DFT results

According to r²SCAN-D4//ωB97X-D3(BJ), the gas-phase dissociative ionization e⁻ + ZrMeCl → ZrMe⁺ + Cl + 2 e⁻ (remark: not checked against measurements; a ground state's spin is unsure) has a thermochemical threshold energy at 0 K of 11.47 eV. At the r²SCAN-D4//ωB97X-D3(BJ) level, the gas-phase dissociative ionization e⁻ + AsH2(OtBu) → AsH(OtBu) + H⁺ + 2 e⁻ (remark: not checked against measurements) shows a thermochemical threshold energy at 0 K of 16.40 eV. According to CCSD(T)//ωB97X-D3(BJ), the gas-phase dissociative ionization e⁻ + ZrMeCl → ZrCl⁺ + CH3 + 2 e⁻ (remark: not checked against measurements; a ground state's spin is unsure) has a thermochemical threshold energy at 0 K of 9.65 eV. At the B2GP-PLYP-D3(BJ)//ωB97X-D3(BJ) level, the gas-phase dissociative ionization e⁻ + GaMe3(NMe3) → GaMe3⁺ + NMe3 + 2 e⁻ (remark: not checked against measurements) shows a thermochemical threshold energy at 0 K of 9.46 eV.